| Formula | Symmetry | System | Method | CBM depth below vacuum [eV] | experimental value |
|---|---|---|---|---|---|
| Nb2O5 (010) surface | Pmmn, #59 | 12.9 Å film | DFT (r2SCAN) | 4.3 | Nb2O5 (phase not stated): electron affinity = 4.25 eV |
| InAlN2 | I-42d | (110) surface, 10.0 Å film | DFT (r2SCAN) | 4.1 | - |
| B2NP (11-20) surface | R3m, #160 | 8.7 Å film | DFT (PBEsol) | 4.7 | - |
| Ga2InSb3 | P3m1 | (11-20) surface, 4.4 Å film | DFT (PBEsol) | 3.9 | - |
| ordered SrClBr0.5I0.5 (11-20) surface | R3m, #160 | 9.6 Å film | revPBE+D3 | 2.2 | - |
| ZrSiO4 | - | (001) film, about 8 Å thick, with S for the outermost O | DFT (PBEsol) | 4.7 | - |
| Cl6CrTi | R3, #146 | two-dimensional structure, 2 layers | rev-vdW-DF2 | 5.3 | - |
| corundum-type In2O3 | R-3c | (0001) surface, 9.8 Å film | HSE06@PBE | 5.0 | In2O3 (Ia-3): electron affinity = 4.3 eV |
| B1 MgS (001) surface | - | 10.4 Å film | AM05 | 2.6 | - |
| CdP2Sn (11-20) surface | R3m, #160 | 8.3 Å film | vdW-DF-C09 | 4.5 | CdP2Sn (chalcopyrite, I-42d): electron affinity = 4.41 eV |
| AlAs2Ga2P (11-20) surface | P3m1, #156 | 4.0 Å film | HSE06@PBE | 3.4 | - |
| CdN2Si (11-20) surface | R3m, #160 | 7.8 Å film | WC | 4.5 | - |